First-principles data

formula, case, functional, remark, mean nearest-neighbour distance of boron [angstrom], deviation of the boron position from the ideal site [angstrom], average bond length of the replaced host atom before doping [angstrom]
Si3Ge (P-4m2) with B on 1.56% of the Ge sites (1.9×10²⁰ cm⁻³), "ordered alloy, periodic array of neutral dopants, at the undoped r2SCAN lattice, site symmetry -42m", r2SCAN, not checked against measurements, 2.085, 0.00, 2.396
Si3Ge (P-4m2) with B on 12.5% of the Ge sites (1.5×10²¹ cm⁻³), "ordered alloy, periodic array of neutral dopants, at the undoped r2SCAN lattice, site symmetry -42m", r2SCAN, not checked against measurements, 2.095, 0.00, 2.396